Calculated properties

Hg$_{2}$Br$_{3}$F [#12] / r2SCAN+rVV10 / theoretical density: 6.18 g/cm3 / energy relative to the most stable decomposition products: 31 meV atom⁻¹ / atomisation energy per atom: 1.93 eV atom⁻¹
Zn$_{8}$GaGe$_{7}$N$_{16}$ [#1] / r2SCAN / theoretical density: 6.04 g/cm3 / energy relative to the most stable decomposition products: 40 meV atom⁻¹ / atomisation energy per atom: 4.00 eV atom⁻¹ / DOS(E$_{F}$): 0.24 per eV per atom